Calculated properties

With DFT-r2SCAN, we obtain for scandium trialuminide (Al3Sc) [Pm-3m] (AuCu₃-type structure, shear strain on (111) in [-1-12], with all other stresses allowed to relax) a length of the most stretched Al–Al bond at 17.5% shear strain of 3.098 angstrom.
Calculations on niobium trialuminide (NbAl3) [I4/mmm] (D0₂₂ type, tensile loading along [001] superimposed on 4 GPa hydrostatic pressure held fixed, remaining stresses relaxed, stress and strain referred to the pressurized reference state) with DFT-r2SCAN yield an interatomic distance for the most elongated Al–Al neighbor pair under 12.5% tensile strain of 3.037 angstrom and an interatomic distance for the most elongated Al–Al neighbor pair under 15% tensile strain of 3.077 angstrom.
With DFT-r2SCAN, we obtain for vanadium aluminum carbide (V2AlC) [P63/mmc] (MAX phase, shear on the (10-10) plane in the [-12-10] direction, all other stress components relaxed) a length of the most stretched Al–Al bond at 0% shear strain of 2.885 angstrom, a length of the most stretched Al–Al bond at 1.4% shear strain of 2.902 angstrom, a length of the most stretched Al–Al bond at 3.5% shear strain of 2.931 angstrom, a length of the most stretched Al–Al bond at 7% shear strain of 2.982 angstrom, a length of the most stretched Al–Al bond at 10.5% shear strain of 3.039 angstrom and a length of the most stretched Al–Al bond at 14% shear strain of 3.100 angstrom.
Calculations on Cd substituting for Al at the Σ9 (221)[1-10] symmetric tilt grain boundary in fcc Al (one Cd atom per 0.48 nm² of boundary, pulled along its normal at 0 K with the lateral lattice held, 80-site bicrystal 5.6 Å across at its narrowest with boundaries 14 Å apart, strain counted from the clean bicrystal's length) with DFT-r2SCAN yield a distance between the Al–Al neighbours stretched most by the load at 0% strain of 2.82 angstrom and a max. cavity radius r_max (to nearest nucleus, ε = 0%) of 2.2 angstrom.
Calculations on platinum dialuminide (PtAl2) [Fm-3m] (fluorite structure, uniaxial compression along [111], other stress components relaxed) with DFT-r2SCAN (remark: past the first instability in r2SCAN) yield a separation r(Al–Al) of the neighboring atoms pulled apart most under compression to 8% strain of 3.067 angstrom, a separation r(Al–Al) of the neighboring atoms pulled apart most under compression to 10% strain of 3.103 angstrom, a separation r(Al–Al) of the neighboring atoms pulled apart most under compression to 12% strain of 3.140 angstrom, a separation r(Al–Al) of the neighboring atoms pulled apart most under compression to 14% strain of 3.178 angstrom, a separation r(Al–Al) of the neighboring atoms pulled apart most under compression to 16% strain of 3.220 angstrom and a separation r(Al–Al) of the neighboring atoms pulled apart most under compression to 18% strain of 3.265 angstrom.